Calculated properties

Task: estimate the RPBE result for a 3-atom Au cluster on bare RuAl(110) (lowest form found, unreacted with the surface) (remark: the same calculation in r2SCAN+rVV10 missed its lab check).
Answer: energy released per atom when isolated adatoms aggregate into the cluster (positive if exothermic) 0.07 eV, adatom detachment energy (one atom, final state an isolated adatom) 0.13 eV, ΔE per atom relative to bulk metal -0.29 eV and cohesive energy per atom of the adsorbed cluster, including its bonding to the surface, vs. free atoms (positive = bound) 2.75 eV

Q: What does rev-vdW-DF2 give for a 4-atom Nb cluster on bare AlN(10-10) (lowest form found, unreacted with the surface) (remark: the same calculation in r2SCAN+rVV10 missed its lab check; the flat form isn't level)?
A: The energy released per atom when isolated adatoms aggregate into the cluster (positive if exothermic) is 1.44 eV, the adatom detachment energy (one atom, final state an isolated adatom) is 1.87 eV, the ΔE per atom relative to bulk metal is 1.73 eV and the binding energy relative to separate adsorbed clusters of 2 and 2 atoms (positive if bound) is 2.97 eV.

Q: What does RPBE give for niobium cluster containing 6 atoms, supported on aluminum(111) (lowest-lying isomer found, unreacted with the support) (remark: the same calculation in r2SCAN+rVV10 missed its lab check; a larger cell may hold a lower, longer shape; rests on an intact structure that is metastable against reacting with the surface)?
A: The energy released per atom when isolated adatoms aggregate into the cluster (positive if exothermic) is 1.50 eV, the adatom detachment energy (one atom, final state an isolated adatom) is 1.73 eV, the ΔE per atom relative to bulk metal is 1.28 eV, the cohesive energy per atom of the adsorbed cluster, including its bonding to the surface, vs. free atoms (positive = bound) is 5.10 eV and the binding energy relative to separate adsorbed clusters of 3 and 3 atoms (positive if bound) is 0.70 eV.

Q: What does r2SCAN+rVV10 give for a 4-atom Sn cluster on Ru(0001) covered by a full monolayer of H in fcc hollow sites (lowest-lying isomer found, unreacted with the support) (remark: this method missed its lab check; includes the adatoms' reaction with the surface's H)?
A: The energy released per atom when isolated adatoms aggregate into the cluster (positive if exothermic) is 0.06 eV and the adatom detachment energy (one atom, final state an isolated adatom) is 0.12 eV.

Task: estimate the r2SCAN+rVV10 result for a 2-atom Nb nanocluster on the clean (10-10) face of wurtzite-type ZnO (lowest-lying isomer found, unreacted with the support) (remark: this method missed its lab check; rests on an intact structure that is metastable against reacting with the surface).
Answer: energy released per atom when isolated adatoms aggregate into the cluster (positive if exothermic) 1.08 eV, adatom detachment energy (one atom, final state an isolated adatom) 2.16 eV, ΔE per atom relative to bulk metal 2.25 eV and cohesive energy per atom of the adsorbed cluster, including its bonding to the surface, vs. free atoms (positive = bound) 4.51 eV

Q: What does rev-vdW-DF2 give for a cluster of 6 Zn atoms on the bare GaN(10-10) surface (lowest-lying isomer found, unreacted with the support) (remark: the same calculation in r2SCAN+rVV10 missed its lab check; a larger cell may hold a lower, longer shape)?
A: The energy released per atom when isolated adatoms aggregate into the cluster (positive if exothermic) is 0.12 eV, the adatom detachment energy (one atom, final state an isolated adatom) is 0.00 eV, the ΔE per atom relative to bulk metal is 0.14 eV, the cohesive energy per atom of the adsorbed cluster, including its bonding to the surface, vs. free atoms (positive = bound) is 0.96 eV, the binding energy relative to separate adsorbed clusters of 4 and 2 atoms (positive if bound) is 0.49 eV and the binding energy relative to separate adsorbed clusters of 3 and 3 atoms (positive if bound) is 0.51 eV.

Q: What does rev-vdW-DF2 give for a cluster of 3 silver atoms on hydroxylated monoclinic HfO2(-111) with terminal and bridging OH densities of 2.3 and 2.3 per nm² (lowest-lying isomer found, unreacted with the support) (remark: the same calculation in r2SCAN+rVV10 missed its lab check)?
A: The energy released per atom when isolated adatoms aggregate into the cluster (positive if exothermic) is 0.84 eV, the adatom detachment energy (one atom, final state an isolated adatom) is 0.72 eV, the ΔE per atom relative to bulk metal is 1.31 eV and the cohesive energy per atom of the adsorbed cluster, including its bonding to the surface, vs. free atoms (positive = bound) is 1.46 eV.

Task: estimate the HSE06+D3(BJ)//r2SCAN+rVV10 result for a 6-atom Mg cluster on β-Si3N4(10-10) with 4.5 NH2 and 4.5 NH per nm² (lowest form found, unreacted with the surface) (remark: the same calculation in r2SCAN+rVV10 missed its lab check).
Answer: energy released per atom when isolated adatoms aggregate into the cluster (positive if exothermic) 0.37 eV, cohesive energy per atom of the adsorbed cluster, including its bonding to the surface, vs. free atoms (positive = bound) 0.88 eV and binding energy relative to separate adsorbed clusters of 4 and 2 atoms (positive if bound) 0.60 eV

Q: What does DFT (PBEsol) give for a 2-atom Pd cluster on monolayer MoSe2 (lowest form found, unreacted with the surface) (remark: the same calculation in r2SCAN+rVV10 missed its lab check)?
A: The energy released per atom when isolated adatoms aggregate into the cluster (positive if exothermic) is 0.05 eV, the adatom detachment energy (one atom, final state an isolated adatom) is 0.09 eV, the ΔE per atom relative to bulk metal is 1.81 eV and the cohesive energy per atom of the adsorbed cluster, including its bonding to the surface, vs. free atoms (positive = bound) is 2.64 eV.

Task: estimate the r2SCAN+rVV10 result for Co_6 cluster on α-cristobalite SiO2(101) with 4.9 single silanols per nm² (lowest-lying isomer found, unreacted with the support) (remark: this method missed its lab check; may include a change of the surface itself; a much lower form may have been missed; rests on an intact structure that is metastable against reacting with the surface; the flat form may be barely stable, or a saddle; the flat form isn't level).
Answer: energy released per atom when isolated adatoms aggregate into the cluster (positive if exothermic) 1.82 eV, adatom detachment energy (one atom, final state an isolated adatom) 3.00 eV, cohesive energy per atom of the adsorbed cluster, including its bonding to the surface, vs. free atoms (positive = bound) 2.66 eV, binding energy relative to separate adsorbed clusters of 4 and 2 atoms (positive if bound) 3.59 eV and binding energy relative to separate adsorbed clusters of 3 and 3 atoms (positive if bound) 4.62 eV

Q: What does rev-vdW-DF2 give for Re_2 on bare Ge(100)-p(2×2) featuring buckled surface dimers, no passivation (lowest-energy structure found, surface reactions included) (remark: the same calculation in r2SCAN+rVV10 missed its lab check; an atom lies within the surface; the lowest form lies wholly beneath the top layer; it reacts with the surface, and a lower structure may well be missing)?
A: The energy released per atom when isolated adatoms aggregate into the cluster (positive if exothermic) is -0.11 eV, the ΔE per atom relative to bulk metal is 1.56 eV and the cohesive energy per atom of the adsorbed cluster, including its bonding to the surface, vs. free atoms (positive = bound) is 6.52 eV.

Task: estimate the r2SCAN+rVV10 result for a 2-atom Ti cluster on W(110), with half a layer of O in threefold hollows (2×1) (lowest form found, including any reaction with the surface) (remark: this method missed its lab check; it reacts with the surface, and a lower structure may well be missing).
Answer: energy released per atom when isolated adatoms aggregate into the cluster (positive if exothermic) 0.78 eV, ΔE per atom relative to bulk metal -0.99 eV and cohesive energy per atom of the adsorbed cluster, including its bonding to the surface, vs. free atoms (positive = bound) 5.86 eV

Task: estimate the DFT (PBEsol) result for a 3-atom Mo cluster on bare hexagonal La2O3(0001) (lowest form found, unreacted with the surface) (remark: the same calculation in r2SCAN+rVV10 missed its lab check).
Answer: energy released per atom when isolated adatoms aggregate into the cluster (positive if exothermic) 2.89 eV, adatom detachment energy (one atom, final state an isolated adatom) 3.74 eV, ΔE per atom relative to bulk metal 3.08 eV and cohesive energy per atom of the adsorbed cluster, including its bonding to the surface, vs. free atoms (positive = bound) 4.04 eV

Task: estimate the r2SCAN+rVV10 result for a 6-atom Pd cluster on TiN(111) capped by 1 ML O occupying the N sites of the following layer (lowest-lying isomer found, unreacted with the support) (remark: this method missed its lab check; an idealized termination).
Answer: energy released per atom when isolated adatoms aggregate into the cluster (positive if exothermic) 0.88 eV, adatom detachment energy (one atom, final state an isolated adatom) 1.29 eV, cohesive energy per atom of the adsorbed cluster, including its bonding to the surface, vs. free atoms (positive = bound) 2.70 eV, binding energy relative to separate adsorbed clusters of 4 and 2 atoms (positive if bound) 2.08 eV and binding energy relative to separate adsorbed clusters of 3 and 3 atoms (positive if bound) 3.22 eV

Task: estimate the r2SCAN+rVV10 result for a 6-atom Mg cluster adsorbed on H-passivated Si(100)-2×1, one H bonded to every dimer atom (lowest-lying isomer found, unreacted with the support) (remark: this method missed its lab check; the intact adatom is only metastable; a larger cell may hold a lower, longer shape; rests on an intact structure that is metastable against reacting with the surface).
Answer: energy released per atom when isolated adatoms aggregate into the cluster (positive if exothermic) 0.39 eV and adatom detachment energy (one atom, final state an isolated adatom) 0.70 eV

Task: estimate the HSE06+D3(BJ)//r2SCAN+rVV10 result for a cluster of 4 Mg atoms on the bare MgO(100) surface (lowest-lying isomer found, unreacted with the support) (remark: the same calculation in r2SCAN+rVV10 missed its lab check; a larger cell may hold a lower, longer shape).
Answer: energy released per atom when isolated adatoms aggregate into the cluster (positive if exothermic) 0.22 eV, cohesive energy per atom of the adsorbed cluster, including its bonding to the surface, vs. free atoms (positive = bound) 0.84 eV and binding energy relative to separate adsorbed clusters of 2 and 2 atoms (positive if bound) 0.78 eV

Q: What does r2SCAN+rVV10 give for a 5-atom magnesium cluster supported on monolayer HfS2 in the 1T phase (lowest-lying isomer found, unreacted with the support) (remark: this method missed its lab check)?
A: The energy released per atom when isolated adatoms aggregate into the cluster (positive if exothermic) is -0.08 eV, the adatom detachment energy (one atom, final state an isolated adatom) is 0.16 eV, the ΔE per atom relative to bulk metal is 0.37 eV, the cohesive energy per atom of the adsorbed cluster, including its bonding to the surface, vs. free atoms (positive = bound) is 1.44 eV and the binding energy relative to separate adsorbed clusters of 3 and 2 atoms (positive if bound) is 0.41 eV.

Task: estimate the r2SCAN+rVV10 result for an adsorbed manganese cluster of 4 atoms on the clean Ta-terminated θ-TaN(0001) surface (lowest-lying isomer found, unreacted with the support) (remark: this method missed its lab check; the program warned about an electronic state; the slab's magnetism may be an artefact).
Answer: energy released per atom when isolated adatoms aggregate into the cluster (positive if exothermic) 0.02 eV, adatom detachment energy (one atom, final state an isolated adatom) -0.04 eV, cohesive energy per atom of the adsorbed cluster, including its bonding to the surface, vs. free atoms (positive = bound) 3.63 eV and binding energy relative to separate adsorbed clusters of 2 and 2 atoms (positive if bound) 1.28 eV

Task: estimate the DFT (PBEsol) result for rhenium cluster containing 6 atoms, supported on tantalum(110) (lowest-lying isomer found, unreacted with the support) (remark: the same calculation in r2SCAN+rVV10 missed its lab check).
Answer: energy released per atom when isolated adatoms aggregate into the cluster (positive if exothermic) 0.40 eV, adatom detachment energy (one atom, final state an isolated adatom) 0.88 eV, ΔE per atom relative to bulk metal 0.77 eV, cohesive energy per atom of the adsorbed cluster, including its bonding to the surface, vs. free atoms (positive = bound) 8.01 eV, binding energy relative to separate adsorbed clusters of 4 and 2 atoms (positive if bound) 1.43 eV and binding energy relative to separate adsorbed clusters of 3 and 3 atoms (positive if bound) 1.54 eV

Task: estimate the DFT (PBEsol) result for niobium cluster containing 6 atoms, supported on molybdenum(110) (lowest-lying isomer found, unreacted with the support) (remark: the same calculation in r2SCAN+rVV10 missed its lab check).
Answer: energy released per atom when isolated adatoms aggregate into the cluster (positive if exothermic) 0.66 eV, adatom detachment energy (one atom, final state an isolated adatom) 1.06 eV, ΔE per atom relative to bulk metal 0.20 eV, binding energy relative to separate adsorbed clusters of 4 and 2 atoms (positive if bound) 0.94 eV and binding energy relative to separate adsorbed clusters of 3 and 3 atoms (positive if bound) 1.22 eV